Simulation summary

At the HSE level, the interfacial Si hop in Si(001)/SiO2 at ε = -0.1% (model B, path O-Si⁴⁺-O around site 1, θ(Si-O-Si) = 123°, 150°) shows a defect formation energy E_form, taking the atom in crystalline silicon as the reference of 4.01 eV, a reaction energy ΔE for the diffusion step of -1.20 eV and an E_mig of 0.12 eV.